We ran DFT (r2SCAN) on O(i)-O(i) in diamond cubic Si (Fd-3m) (charge 0, Cs symmetry, local vibrational mode: the highest of 4, an asymmetric Si-O-Si stretch) and found that its proportion of the vibrational mode's kinetic energy carried by one atom of the defect's oxygen pair is 0.77, its kinetic energy fraction of the mode localized on a Si neighbor at 1.62 Å from the defect O is 0.10, its kinetic energy fraction of the mode localized on a Si neighbor at 1.64 Å from the defect O is 0.09, its fractional contribution to the mode's kinetic energy from the defect's other oxygen atom is 0.03 and its angle between ⟨111⟩ and the displacement of one of the two O atoms in the defect is 8 deg.